Calculated properties

SrMnAs [P4/nmm] by HSE06+D3(BJ) (remark: not the ground state; doubtful: it relaxed to a cell whose proportions differ from the given one's by over 8%) => bulk modulus 48 GPa
Ca-La-Sc compound Ca<sub>2</sub>LaSc [P4mm], on the lattice of Ca2LaY by PBEsol => resistivity times mean free path, ρλ (in the basal plane) 36.80 10⁻¹⁶ Ω m², resistivity times mean free path, ρλ (along c) 43.00 10⁻¹⁶ Ω m²
CaSrSb<sub>2</sub>O<sub>4</sub>Cl<sub>2</sub> [Amm2] by PBEsol => lowest optical phonon at the zone centre (negative if imaginary) 87.68 cm⁻¹, mean electronic relative permittivity 4.354, long-wavelength refractive index (mean over directions) 2.087
Mg-Zr-Ru compound MgZrRu<sub>4</sub> [F-43m], on the lattice of MgZrFe4 by HSE06 (remark: without LO-TO splitting) => top optical phonon 325 cm⁻¹